Calculated properties

bare, unpassivated (001) surface of the monoclinic polymorph of HfO2, surface Hf atom (bonded to 4 O, and to Cl of the adsorbate; 0.9 Å below the adsorbate-free surface's top heavy atom) beside reacted SiMe3Cl (split into C3H9Si (on O) and Cl (on Hf)), areal coverage of 0.95 per square nanometer
functional: r²SCAN on r²SCAN+rVV10 geometries
remark: the surface is metastable, as it has a lower form; other products may be lower
Bader charge of Hf (ground state): 2.51 e
Bader charge of Hf (with the core hole, counting its charge): 2.63 e